| Crystal | Space group | Case | Functional | Remark | Result |
|---|---|---|---|---|---|
| BaIn$_{2}$La$_{2}$O$_{7}$ | P4$_{2}$/mnm | F substituting for O, Wyckoff 8j, x = 0.31, y = 0.31, z = 0.29 | r2SCAN with HSE06 band edges | - | transition level ε(+/-) measured from the VBM 3.32 eV; transition level ε(+/-) measured down from the CBM 0.76 eV |
| ZnGe0.5Si0.5P2 | I-42d | random alloy | HSE06 hybrid DFT | - | calculated bandgap energy 1.96 eV |
| Ba$_{2}$Bi$_{2}$OSr$_{2}$ | I4/mmm | (210) facet, Ba2Bi2OSr2-terminated, with Ba2Bi2OSr2 beneath, from the bulk band edges | HSE06 hybrid DFT | - | E$_{vac}$ − E$_{VBM}$ 3.27 eV |
| Al$_{2}$AsBi | I-42d | (110) facet, Al-terminated, with BiAs beneath, from the bulk band edges | r2SCAN+rVV10 | - | electron affinity (EA) 3.71 eV |
| ferroelectric Al$_{2}$BaO$_{4}$ | - | Cl substituting for O, multiplicity 6, Wyckoff letter c, fractional position 0.18, 0.68, 0.74 | r2SCAN with HSE06 band edges | - | transition level ε(+/-) measured from the VBM 4.59 eV; transition level ε(+/-) measured down from the CBM 1.21 eV |
| rock-salt VN | Fm-3m | dilute Ca solute on V's site | r2SCAN meta-GGA | with a chemical potential of -1.42 eV for the replaced atom | enthalpy of dissolution of the solute from its elemental form -0.37 eV |
| CCr$_{2}$Si$_{2}$Y$_{2}$ | C2/m | (20-1) facet, Y-terminated, with C beneath and, on the other side, Cr-terminated, with Si beneath | r2SCAN meta-GGA | - | mean surface energy γ 2.19 J/m²; average isotropic surface stress (positive = tensile) 0.9 N/m |
| Pb$_{7}$SnTe$_{8}$ | Fm-3m | (100) facet, Pb$_{3}$SnTe$_{4}$-terminated, with Pb$_{4}$Te$_{4}$ beneath, from the bulk band edges | HSE06 hybrid DFT | - | E$_{vac}$ − E$_{VBM}$ 4.37 eV |
| La3GaO6 | Cmc21 | interstitial La, in the growth that favours it most | r2SCAN with HSE06 band edges | - | E$_{form}$ (E$_{F}$ at midgap) 3.39 eV |
| BiPS$_{4}$ | Ibca | (112) facet, terminated by 2 S, with half a plane of S and 2 S beneath, from the bulk band edges | r2SCAN+rVV10 | - | electron affinity (EA) 4.72 eV |
| Ag2B2SeS3 | C2 | neutral B vacancy, B-rich | r2SCAN meta-GGA | - | defect formation energy 2.24 eV |
| O$_{9}$Ta$_{2}$Te$_{2}$ | P2$_{1}$/c | N substituting for O, site multiplicity 4, Wyckoff letter e, coordinates 0.28 0.07 0.91 | HSE06 hybrid DFT | - | transition level ε(3+/2+) measured from the VBM 1.79 eV; transition level ε(3+/2+) measured down from the CBM 2.88 eV |